{"compound": "amorphous AlN", "system": "one He atom, at one cell's bottleneck, in a ring of 5 Al and 5 N atoms, centred 1.12 Å from the nearest atom of the undisturbed glass, closest contact He to N 2.02 Å", "method": "rev-vdW-DF2 on r2SCAN+rVV10 geometries", "remark": "not checked against measurements; a learned potential made the glass; bonds of the glass change", "energy barrier for permeation from the gas phase to the highest saddle point on the most favourable path through the glass [eV]": 2.66, "activation energy for diffusion, from the most stable site to the top of the easiest path through the glass [eV]": 2.28}
{"compound": "gas-phase dissociative ionization e⁻ + AlMe3(NHMe2) → AlMe3 + HNMe2⁺ + 2 e⁻", "method": "ωB97M-V//ωB97X-D3(BJ)", "remark": "not checked against measurements", "reaction threshold energy from thermochemistry at 0 K [eV]": 9.36}
{"compound": "CoCl2(10-14)", "system": "reaction Co(TMEDA)* + 2 Cl* → Co vacancy + CoCl2(TMEDA)(g) (TMEDA = tetramethylethylenediamine) at a top Co atom (originally bonded to 5 Cl), 1.49 nm² cell", "method": "ωB97M-V//r2SCAN+rVV10", "remark": "not checked against measurements", "desorption energy (E_des) of the etch product [eV]": 2.60}
{"compound": "interstitial H in a non-crystalline In-Ga-Zn mixed oxide (In:Ga:Zn = 2:3:1 by moles of metal)", "system": "simulation cell of 174 atoms, sample ID 4", "method": "r2SCAN + transition-state theory", "remark": "a learned potential made the glass; the activation energy is too high, to judge by measurements", "defect diffusivity at 100 °C in charge state +1, as log10(D in cm²/s)": -19.4, "defect diffusivity at 200 °C in charge state +1, as log10(D in cm²/s)": -15.7, "defect diffusivity at 300 °C in charge state +1, as log10(D in cm²/s)": -13.4, "defect diffusivity at 400 °C in charge state +1, as log10(D in cm²/s)": -11.6}
{"compound": "NCCN(a) → 2 CN(a) over Ir(211)", "method": "harmonic transition-state theory on rev-vdW-DF2", "remark": "this method missed its lab check on barriers", "200 °C forward rate constant, log10(k/s⁻¹)": 7.6, "300 °C forward rate constant, log10(k/s⁻¹)": 8.7, "400 °C forward rate constant, log10(k/s⁻¹)": 9.4, "log₁₀(k_−1/s⁻¹), reverse step, per site with θ = 1 for each reacting adsorbate, T = 300 °C": -3.5}
{"compound": "the aqueous oxidation of the Si-H bond of Si(GeH3)F2-H (a cluster model of SiGe) by peracetic acid", "system": "3 further explicit waters, etchant at 1 mol/L, multistep oxidation", "method": "r2SCAN-D4/SMD//B3LYP-D4", "remark": "this method missed its lab check", "ΔG(separated reactants → reactant complex) at 25 °C [kJ/mol]": 25.2, "Gibbs free energy difference ΔG at 25 °C of transition state 1 (Si-O formation accompanied by H transfer) with respect to the sum of the isolated reactants [kJ/mol]": 21.7, "G(adduct intermediate) − G(separated reactants) at 25 °C [kJ/mol]": 22.5, "Gibbs energy at 25 °C of the second activated complex (formation of H–O, scission of Si–H and O–O, transfer of hydrogen) taking the separated reactants as zero [kJ/mol]": 24.0, "ΔG of the product complex vs. separated reactants (25 °C) [kJ/mol]": -437.3}
{"compound": "an extra Ga atom in amorphous SiO2 of ordinary density, built by bond switching", "system": "charge 0, mean over cells' lowest sites", "method": "PBEsol on r2SCAN geometries", "remark": "not checked against measurements; the glass is a bond-switching model", "solution energy relative to bulk Ga [eV]": 2.63, "solution energy (atomic Ga reference) [eV]": -0.44}
{"compound": "O vacancy near the SiO2/Si0.5Ge0.5(001) interface, with Si0.5Ge0.5 strained to Si", "system": "2-coordinated site (all Si) in amorphous SiO2, 2.1 Å away from interface 2", "method": "HISS", "remark": "one site in one model; the defect moves or rebonds away from this site; the same calculation in HSE06 missed its lab check", "effective correlation energy U for defect charge q = +1 [eV]": -0.78}
{"compound": "amorphous InGaZnO4 of low density (5.53 g/cm³)", "system": "O atom (neighbours Ga at 1.86 Å (which has 4 O), Zn at 1.95 Å (4 O), In at 2.19 Å (5 O); H at 1.76 Å; 1.76 Å from the defect) with the most spin in its sphere at an O vacancy holding two H (charge +1; as two H on metals; the missing O was bonded to 2 In, 1 Ga and 1 Zn; nearest metals Ga at 1.7 Å, Zn at 2.0 Å, In at 2.6 Å, In at 2.9 Å and Ga at 3.1 Å)", "method": "LAK on r2SCAN geometries", "remark": "a learned potential made the glass; the structure isn't a minimum in HSE06; this form is never the stable one in HSE06", "local s spin magnetization inside the PAW sphere [electrons]": 0.014, "p-orbital spin population in the atom's PAW sphere [electrons]": 0.264}
{"compound": "otherwise H-passivated Si(110) surface", "system": "reaction SiH2CH3* + H* → SiH2* + CH4(g) (elimination from an adsorbed fragment; the group's CH3 leaves with the other site's H) at two bonded surface atoms (Si-SiH2CH3 and Si-H), A_cell = 1.25 nm²", "method": "RPBE//r2SCAN+rVV10", "remark": "not checked against measurements; other bonds change too; the path's product lies well above the lowest", "energy of the separated products relative to the initial state [eV]": 1.83, "ΔE for desorption of the volatile product [eV]": -0.07}
{"compound": "V_O defect in the interface region of a-Al2O3 on a-InGaZnO4", "system": "site in the amorphous InGaZnO4 film, 1.5 Å off interface 1, bonds to 1 gallium and 2 indium", "method": "TASK", "remark": "one site in one model; the glass itself may hold the carrier; a nearby site is lower; a lower state of another sort isn't counted; the carrier is trapped on other atoms nearby; a lower structure may be missing; the same calculation in HSE06 missed its lab check", "thermodynamic charge-state transition energy (+2/0) measured from the valence band top of amorphous InGaZnO4 [eV]": 1.93}
{"compound": "gas-phase reaction CH3CH2OH + SiH(NH2)3 → H2 + Si(NH2)3(OCH2CH3)", "system": "second reactant: a molecular model of a hydride on nitride; surface modeled: silicon nitride", "method": "ωB97M-V//ωB97X-D3(BJ)", "remark": "not checked against measurements", "molar reaction enthalpy Δ_rH at T = 298 K [kJ/mol]": -112.5, "ΔG of reaction at 100 °C and 1 bar [kJ/mol]": -95.5, "ΔG of reaction at 200 °C and 1 bar [kJ/mol]": -90.7, "ΔG of reaction at 300 °C and 1 bar [kJ/mol]": -86.1, "ΔG of reaction at 400 °C and 1 bar [kJ/mol]": -81.7}
{"compound": "monoclinic HfO2", "space_group": "P2_1/c", "system": "Mo substituting for Hf (MoHf), charge -3, spin 1/2, about C1 symmetry, nucleus: Hf with 7 O at 2.04 to 2.26 Å, 3.82 Å from the atom with the most spin", "method": "PBEsol on HSE06 geometries", "remark": "this charge is never the stable one", "net unpaired spin inside the atomic Voronoi polyhedron [electrons]": 0.004}
{"compound": "CH3C(C)NC/CoSi(100) with mixed Co/Si termination", "method": "r2SCAN+rVV10//rev-vdW-DF2", "remark": "the same calculation in rev-vdW-DF2 missed its lab check; the slab's lower magnetic state isn't used", "formation energy taking CH4(g), NH3(g) and H2(g) as reference states [eV]": 6.18}
{"compound": "Au substituted at the W position in non-crystalline W2N", "system": "averaged over the different sites", "method": "r2SCAN", "remark": "a learned potential made the glass", "q_Bader(Au) [e]": -0.99, "atomic volume of Au from Bader analysis [Å^3]": 19.0, "magnetic moment of Au [Bohr magnetons]": 0.0, "nearest-neighbour distance from Au [Å]": 2.57}
{"compound": "reaction Ru(C2H5)F4* + H* → RuF4* + C2H6* on the Ru(0001) surface", "method": "harmonic transition-state theory on RPBE//rev-vdW-DF2", "remark": "only an estimate, as no saddle converged", "log10 of the forward rate coefficient in s⁻¹ per surface site at 200 °C, for unit coverages of the reactants": 3.9, "log10 of the forward rate coefficient in s⁻¹ per surface site at 300 °C, for unit coverages of the reactants": 5.6, "log10 of the forward rate coefficient in s⁻¹ per surface site at 400 °C, for unit coverages of the reactants": 6.7, "log₁₀(k_−1/s⁻¹), reverse step, per site with θ = 1 for each reacting adsorbate, T = 300 °C": 3.7}
{"compound": "clean W(110) surface", "system": "benzenethiol adsorbed, in-plane cell area 1.13 nm²", "method": "r2SCAN+rVV10", "difference in cell dipole moment, after minus before adsorption (positive if its positive end points outward) [e Å]": 0.65, "work-function shift on adsorption [eV]": -1.05, "zero-point energy (ZPE) contribution to the adsorption energy [eV]": -0.10, "harmonic adsorption entropy at 250 °C and 1 bar [J/(mol K)]": -229}
{"compound": "clean Rh(111) surface", "system": "in-plane cell area 0.99 nm²", "method": "r2SCAN+rVV10", "remark": "r2SCAN+rVV10's magnetism here may be an artefact", "work function φ [eV]": 5.22}
{"compound": "thermal ALD of NiSi2 on Si-terminated NiSi2(111) from Ni(iPr-dad)2, then Si2Cl6, then H2", "system": "doses: 10 Pa for 2 s then 100 Pa for 10 s then 100 Pa for 10 s, with 5 s purges, iPr-dad: 1,4-diisopropyl-1,4-diazabutadiene", "method": "a mean-field microkinetic model on rev-vdW-DF2 (worse than guessing on published processes)", "remark": "this model missed its lab check; growth from the precursor alone may be false; the model has no sink for the precursor's carbon, so any that stays limits growth; unlimited, CVD-like growth from an endless supply of gas, off the film's composition, with solid C favoured", "net Ni deposition per ALD cycle at 400 °C [atoms/nm²]": 0.78, "net Si deposition per ALD cycle at 400 °C [atoms/nm²]": 0.61}
{"compound": "interstitial F in a non-crystalline In-Ga-Zn mixed oxide (In:Ga:Zn = 2:1:2 by moles of metal)", "system": "mean over 3 sites with 2 In + 1 Zn around the defect's anion, Fermi level at the conduction band minimum, against ½F2", "method": "HSE06", "remark": "a learned potential made the glass; not checked against measurements", "E_form, charge state -1 [eV]": -3.07}
{"compound": "amorphous SiO2 with 4.1 OH groups/nm²", "system": "O atom (in Cl4HOSi2; bonded to H and Si; donating an H bond to O) of the adsorbed product of the step O-Si(SiCl3)Cl2* + H2O → O-Si(SiCl3)Cl(OH)* + HCl (earlier: Si2Cl6 binds at O-H and loses Cl as HCl; SiCl3 = trichlorosilyl), surface coverage 0.69 nm⁻²", "method": "PBEsol ΔSCF on r2SCAN+rVV10 geometries", "remark": "not checked against measurements; one small patch, and a learned potential made the glass; the surface is metastable, as it has a lower form; the product may have lower forms", "O 1s BE shift from O with 2 bonded H neighbors in H2O vapor [eV]": -1.85}
{"compound": "CuAu-I Ga0.5Al0.5As", "system": "Pt substituting for Al (PtAl), ordered alloy", "method": "DD-RSH-CAM", "zero-phonon line (ZPL) for electron capture at q = 0 [eV]": 1.18, "relaxation energy E_rel (electron capture, initial charge 0) [eV]": 0.19, "mean phonon energy ħω for electron capture at q = 0 [meV]": 25, "classical barrier for nonradiative electron capture in the 0 charge state [eV]": 1.31, "vertical emission energy for radiative electron capture by the 0 state [eV]": 0.99, "photoluminescence linewidth at 300 K for recombination of a conduction-band electron with the defect in charge state 0 [eV]": 0.24}
{"compound": "Mn at the Mo(110)/α-quartz SiO2(0001) coincidence interface with O-terminated SiO2", "system": "minimum-energy interstitial site, 1 solute atom/1.19 nm², supercell matching 17:6 surface cells, rotation θ = 4.7°, ε(SiO2) = -0.9%, -4.3%", "method": "r2SCAN", "remark": "not checked against measurements; an idealized interface, with no sites tried inside the SiO2; the partner has distorted", "segregation energy relative to a substitutional site in bulk Mo (negative = favorable segregation) [eV]": -0.62}
{"compound": "AlN (wurtzite), Be content 8.33% and Zr content 8.33% of cation sites", "system": "no applied stress, one SQS realization with cell contents Al40Be4Zr4N48", "method": "r2SCAN+rVV10", "mean Born effective charge of Al, ⊥ c [e]": 2.57, "Z*_33(Al), mean, with axis 3 along c [e]": 2.75, "mean Born effective charge of Be, ⊥ c [e]": 1.83, "Z*_33(Be), mean, with axis 3 along c [e]": 1.94, "mean Born effective charge of Zr, ⊥ c [e]": 3.84, "Z*_33(Zr), mean, with axis 3 along c [e]": 4.31}